[HISS] peroxide-type STH defect (q = +2) in a-In2O3, on atoms within a few Å of an O site at the VBM, initial O–In bond lengths 2.09, 2.15 and 2.25 Å, EF at the CBM, relative to the pristine film (remark: a learned potential made the glass; not checked against measurements, and a related check on crystals missed; one site in one model): formation energy (charge +2) = 3.23 eV
[DD-PBE0] Cl interstitial in amorphous InGaZnO4 (cooling rate 3 K/ps), at a site where it rests at charge -1 as a chloride ion, with Cl bonded to Ga at 2.47 Å, In at 2.55 Å, Zn at 2.75 Å, Fermi level at the conduction band minimum, against ½Cl2 (remark: a learned potential made the glass; not checked against measurements; one site in one model; includes a lasting rearrangement of the glass): formation energy (charge -1) = -1.12 eV
[optB88-vdW//rev-vdW-DF2] cyclo[C(CH2CH3)(SiCl)CHCHCHCH] adsorbed on RuSi(110) (CsCl structure) with mixed Ru/Si termination (remark: the same calculation in rev-vdW-DF2 missed its lab check): formation energy (against CH4(g), SiH4(g), HCl(g) and H2(g)) = 4.55 eV
[RPBE//rev-vdW-DF2] SiCl2N(C(CH3)(NCH(CH3)2))(CH(CH3)2) on Si-terminated NiSi2(111) (remark: the same calculation in rev-vdW-DF2 missed its lab check): formation energy (against CH4(g), NH3(g), SiH4(g), HCl(g) and H2(g)) = 7.60 eV
[DD-PBE0] H2O impurity (one molecule, intact or as two OH) in amorphous 10:1:1 In-Ga-Zn oxide, at a site beside a void where it rests at charge 0 as two hydroxyls, with O bonded to In at 2.26 Å, In at 2.32 Å, In at 2.33 Å, and O bonded to In at 2.15 Å, In at 2.18 Å, Fermi level at the conduction band minimum, against water vapour (remark: a learned potential made the glass; not checked against measurements, and a related check on crystals missed; without dispersion; one site in one model): formation energy (charge 0) = -1.19 eV
[RPBE//rev-vdW-DF2] adsorbed Al atom on Ru(10-11) (remark: the same calculation in rev-vdW-DF2 missed its lab check): formation energy (against Al(s)) = -1.19 eV
[r2SCAN] interstitial hydrogen near the interface between amorphous Al2O3 and the underlying amorphous In3GaZn2O8, depth 0.5 Å from interface 2 into amorphous Al2O3, bonded to 1 O (charge +1), to 1 In + 1 Zn (charge -1), EF at VBM(a-In3GaZn2O8), relative to gas-phase H2 molecules (remark: one site in one model; its depth differs with its charge; not checked against measurements): formation energy (charge +1) = -2.17 eV
[optB88-vdW//rev-vdW-DF2] Al(iPr-amd)(CH3) adsorbed on Al-terminated θ-CuAl2(001), iPr-amd: N,N'-diisopropylacetamidinate (remark: the same calculation in rev-vdW-DF2 missed its lab check): formation energy (against Al(s), CH4(g), NH3(g) and H2(g)) = 4.82 eV
[RPBE//rev-vdW-DF2] NH2N/Ni(111) adsorption system (remark: the same calculation in rev-vdW-DF2 missed its lab check): formation energy (against NH3(g) and H2(g)) = 1.82 eV
[rev-vdW-DF2] CH3NC adsorbed on Si/Ti-terminated C54-TiSi2(131) (axes a < b < c) (remark: this method missed its lab check): formation energy (against CH4(g), NH3(g) and H2(g)) = 1.92 eV
[RPBE//rev-vdW-DF2] Ni(CO)(ads) on (Ni,Si)-terminated NiSi(111) (Si precoverage = 13.0 atoms/nm²), slab cell with a surface area of 1.16 nm² (remark: the same calculation in rev-vdW-DF2 missed its lab check on clean surfaces): formation energy (against Ni(s), CH4(g), H2O(g) and H2(g)) = 1.30 eV, change in adsorption energy from the clean surface (positive if weaker) = 0.69 eV
[RPBE//rev-vdW-DF2] OC(O)CHC(O)O/Pt(111) adsorption system (remark: the same calculation in rev-vdW-DF2 missed its lab check): formation energy (against H2O(g), CH4(g) and H2(g)) = 8.14 eV
[RPBE//rev-vdW-DF2] NH2NH on NH/Rh(211) at a precoverage of 9.4 NH/nm², slab cell with a surface area of 1.07 nm² (remark: the same calculation in rev-vdW-DF2 missed its lab check on clean surfaces): formation energy (against NH3(g) and H2(g)) = 2.27 eV, change in adsorption energy from the clean surface (positive if weaker) = 0.97 eV
[HSE06 (relaxed in HSE06)] nitrogen incorporated in place of oxygen in an amorphous Ga-Zn-O network (Ga-to-Zn ratio of 1 to 1), on O site, pre-defect bond distances to Ga/Zn/Zn = 1.79/1.90/1.95 Å, EC − EF = 0, w.r.t. ½N2 and ½O2 (remark: a learned potential made the glass; not checked against measurements, and a related check on crystals missed; one site in one model; includes a lasting rearrangement of the glass): formation energy (charge +1) = 5.87 eV
[rev-vdW-DF2] cyclic adsorbate cyclo[CH2CHCHCHCHCH] on a Cu(111) slab (remark: this method missed its lab check): formation energy (against CH4(g) and H2(g)) = 6.09 eV
[RPBE//rev-vdW-DF2] Mo(CH2CHCH2)(CO)2/Mo(110) adsorption system (remark: the same calculation in rev-vdW-DF2 missed its lab check): formation energy (against Mo(s), CH4(g), H2O(g) and H2(g)) = 5.64 eV
[HISS] substitutional F at the O site in a-InGaZnO with In:Ga:Zn = 1:2:1, on a threefold O site with Ga (1.82, 1.90 Å) and In (2.20 Å) neighbors in the defect-free host, Fermi energy at the conduction band edge, with respect to ½F2 and ½O2 (remark: a learned potential made the glass; not checked against measurements; one site in one model): formation energy (charge +1) = -0.34 eV
[optB88-vdW//rev-vdW-DF2] AlCpCl adsorbed on Al/Sc-terminated Al3Sc(111) (remark: the same calculation in rev-vdW-DF2 missed its lab check; some starts fell apart, so it may be short-lived): formation energy (against Al(s), CH4(g), HCl(g) and H2(g)) = 3.11 eV
[HSE06 (relaxed in HSE06)] substitutional N at the O site in a-InGaZnO with In:Ga:Zn = 4:1:1, fourfold-coordinated O site, originally 2.00 Å from Ga, 2.07 Å from Zn, 2.27 and 2.30 Å from two In, Fermi level at the bottom of the conduction band, ½N2 and ½O2 as references (remark: a learned potential made the glass; not checked against measurements, and a related check on crystals missed; one site in one model): formation energy (charge +1) = 4.91 eV, formation energy (charge -1) = 4.42 eV
[r2SCAN+rVV10//rev-vdW-DF2] CH3C(CH)O adsorbed on N/Ti-terminated TiN(100) (remark: the same calculation in rev-vdW-DF2 missed its lab check): formation energy (against CH4(g), H2O(g) and H2(g)) = 2.63 eV
[rev-vdW-DF2] adsorbed B atom on γ-TiAl(110) with Al termination (remark: this method missed its lab check): formation energy (against BH3(g) and H2(g)) = -0.42 eV
[HISS] an O vacancy near the interface of amorphous HfO2 on amorphous InGaZnO4, 6.3 Å into the amorphous InGaZnO4 from interface 1, at a site bonded to 2 Ga + 1 In, Fermi level at the VBM of amorphous InGaZnO4, against O2 molecules (remark: one site in one model; a nearby site is lower; a lower state of another sort isn't counted; not converged with the cell's size; a lower structure may be missing; not checked against measurements): formation energy (charge +2) = -2.01 eV
[r2SCAN+rVV10//rev-vdW-DF2] CH3CH2CH2 adsorbate on RuAl(100), Al-terminated (remark: the same calculation in rev-vdW-DF2 missed its lab check): formation energy (against CH4(g) and H2(g)) = 1.62 eV
[optB88-vdW//rev-vdW-DF2] AlFI3 adsorbed on Al-terminated Al3Ta(110) (remark: the same calculation in rev-vdW-DF2 missed its lab check; an adsorbate has partly split; some starts fell apart, so it may be short-lived): formation energy (against Al(s), HF(g), HI(g) and H2(g)) = -6.95 eV